First-principles data

compound; symmetry; theory; mean free path of electrons at 300 K in r2SCAN [nm]
CuTe; R-3m, no. 166; phonons alone in r2SCAN, at 300 K; 5.9
LiNi2Ge2; P-3m1; phonons alone in r2SCAN, at 300 K; 13.9
LiCu5P2; Immm; phonons alone in r2SCAN, at 300 K; 10.8
Au2SrCsSb2; P-3m1, no. 164; phonons alone in r2SCAN, at 300 K; 16.3
Al5NiCoLa; Imm2, no. 44; phonons alone in r2SCAN, at 300 K; 11.1
CaMg2PdAg2; P-3m1; phonons alone in r2SCAN, at 300 K; 7.9
L21 InHfAu2; -; phonons alone in r2SCAN, at 300 K; 7.5
Au2CaSi2; I4/mmm, no. 139; phonons alone in r2SCAN, at 300 K; 11.4
PtMgH; P4/mmm, no. 123; phonons alone in r2SCAN, at 300 K; 21.1
Y2AlH2; I4/mmm; phonons alone in r2SCAN, at 300 K; 11.5
InPd3; P4/mmm, no. 123; phonons alone in r2SCAN, at 300 K; 17.1
La2PI2; P-3m1; phonons alone in r2SCAN, at 300 K; 6.9
TlPd5CsTe2; P4/mmm, no. 123; phonons alone in r2SCAN, at 300 K; 8.0
Pt3Mg; Pm-3m, no. 221; phonons alone in r2SCAN, at 300 K; 6.4
Pd4Mg2Si; P4/mmm, no. 123; phonons alone in r2SCAN, at 300 K; 18.9
SnMgLi2; Fm-3m, no. 225; phonons alone in r2SCAN, at 300 K; 11.9
Nb4KO6; P4/mmm, no. 123; phonons alone in r2SCAN, at 300 K; 4.2
BiPbTh2Po2; P-4m2, no. 115; phonons alone in r2SCAN, at 300 K; 13.4
Ru2YGe2; I4/mmm, no. 139; phonons alone in r2SCAN, at 300 K; 7.9
Ga3Ti2; P4/m, no. 83; phonons alone in r2SCAN, at 300 K; 6.2
SnPd2Li; Fm-3m, no. 225; phonons alone in r2SCAN, at 300 K; 11.2
ThCo2B2C; I4/mmm; phonons alone in r2SCAN, at 300 K; 10.0
Pb3AuBa; I4mm, no. 107; phonons alone in r2SCAN, at 300 K; 7.0
Zr2GeSb3; P-4m2, no. 115; phonons alone in r2SCAN, at 300 K; 8.3
ZrIn3; Pm-3m; phonons alone in r2SCAN, at 300 K; 5.5
Al3Ir4Mg; Cmmm, no. 65; phonons alone in r2SCAN, at 300 K; 104.3
WN; Pm-3m, no. 221; phonons alone in r2SCAN, at 300 K; 6.6
SnCa3H; Pm-3m, no. 221; phonons alone in r2SCAN, at 300 K; 7.9
NiSi; Pmmn; phonons alone in r2SCAN, at 300 K; 15.5
YBe2Al2; I4/mmm; phonons alone in r2SCAN, at 300 K; 19.1
NbSiB; Cmcm, no. 63; phonons alone in r2SCAN, at 300 K; 27.3
ScMgIrPt; F-43m; phonons alone in r2SCAN, at 300 K; 36.3